Simulation summary

Calculations on a neutral vacant Mn site (Va_Mn) in Cr5MnSi2 in P-4m2, tetragonal (32-atom simulation cell) with r²SCAN+rVV10 yield an average DOS within approximately ±0.4 eV of the Fermi level of 0.717 states/eV per atom.
With r²SCAN, we obtain for a neutral vacant Ta site (Va_Ta) (next to 1 Mo and 7 W) in Ta6W5Mo in Immm, orthorhombic (24-atom simulation cell) an average DOS within approximately ±0.4 eV of the Fermi level of 0.802 states/eV per atom.
Calculations on a neutral vacant Si site (Va_Si) in Ru2GeSi in Fm-3m, cubic (32-atom simulation cell) with OFR2 yield an average DOS within approximately ±0.4 eV of the Fermi level of 0.326 states/eV per atom.
Calculations on Rh8FeCo in Cmmm, orthorhombic with r²SCAN yield an average DOS within approximately ±0.4 eV of the Fermi level of 1.146 states/eV per atom, a spin polarisation near the Fermi level of -2.69 % and a maximum local spin moment of 3.152 Bohr magnetons.
Calculations on Ca3La3Pd4 in C2, monoclinic with r²SCAN yield an average DOS within approximately ±0.4 eV of the Fermi level of 0.727 states/eV per atom.
With WC, we obtain for InSnSb2 in R-3m, rhombohedral an average DOS within approximately ±0.4 eV of the Fermi level of 0.515 states/eV per atom.
With SOGGA, we obtain for a neutral Y interstitial in Y4AlS3 in Cmmm (32-atom cell) an average DOS within approximately ±0.4 eV of the Fermi level of 0.441 states/eV per atom.
Calculations on BaIrRhB2 in I-4m2 with r²SCAN+SOC yield an average DOS within approximately ±0.4 eV of the Fermi level of 0.251 states/eV per atom.
With optB88-vdW, we obtain for Ca3Pt7Cu2 in C2/m, monoclinic an average DOS within approximately ±0.4 eV of the Fermi level of 0.531 states/eV per atom.
With r²SCAN, we obtain for SrMg2Rh2 in I4/mmm, tetragonal an average DOS within approximately ±0.4 eV of the Fermi level of 0.477 states/eV per atom.
With r²SCAN, we obtain for LaPd4P2 in P42/mnm, tetragonal an average DOS within approximately ±0.4 eV of the Fermi level of 0.597 states/eV per atom.
With HSE, we obtain for an In substitutional on Mg (In_Mg) in Mg2Sc3Hf in P4/mmm, tetragonal (substitution level 1/8) an average DOS within approximately ±0.4 eV of the Fermi level of 0.681 states/eV per atom.